r2SCAN+rVV10 predicts that the hexagonal CdSe (0001)A/orthorhombic Ca₂Si (100) interface, lattice match 3 has a work of separation W_sep of 1.54 J m⁻², a closest atomic contact across the interface of 2.60 Å and an interface dipole (ID) of 2.10 eV.